AcThB2C2 (C2/m) by r²SCAN => volume 16.9 Å³/atom
ZrNiGa2 (I4mm) by r²SCAN => volume 15.3 Å³/atom
HfPd2Ag (I4/mmm) by r²SCAN => volume 16.4 Å³/atom
YZrPd2 (Pmmn) by r²SCAN => volume 20.6 Å³/atom